r2SCAN run on In2Na3O6Y (C2/m, monoclinic) finished: electron effective mass = 0.36 m_e
r2SCAN run on AcKO2 (R-3m, rhombohedral) finished: electron effective mass = 0.41 m_e
r2SCAN run on O6SbSr2Y (R-3, rhombohedral) finished: electron effective mass = 0.44 m_e
r2SCAN+rVV10 run on CaMnSn (P4/nmm, tetragonal) finished: electron effective mass = 0.63 m_e
r2SCAN run on Br2Cd2Se (I-4m2, tetragonal) finished: electron effective mass = 0.24 m_e
r2SCAN run on BrScTe (Pmmn, orthorhombic) finished: electron effective mass = 1.12 m_e
r2SCAN run on Pb2GaNbO6 (R3m) finished: electron effective mass = 1.46 m_e
r2SCAN run on defect chalcopyrite Ga2HgS4 finished: electron effective mass = 0.23 m_e
r2SCAN run on Ga2O6ScTl (Cm, monoclinic) finished: electron effective mass = 0.32 m_e
r2SCAN run on LiS2Y (P-3m1, trigonal) finished: electron effective mass = 0.66 m_e
r2SCAN run on PbO (R3m) finished: electron effective mass = 0.27 m_e
r2SCAN run on In2Te2S (Imm2) finished: electron effective mass = 0.19 m_e
r2SCAN run on FeLi4Sb2 (Cm, monoclinic) finished: electron effective mass = 3.52 m_e
r2SCAN run on BCa3N3 (P4/mmm, tetragonal) finished: electron effective mass = 0.42 m_e
r2SCAN run on Nb3O10Pb2Tl (C2/m, monoclinic) finished: electron effective mass = 1.65 m_e
r2SCAN run on SmMnO3 (Pnma) finished: electron effective mass = 1.38 m_e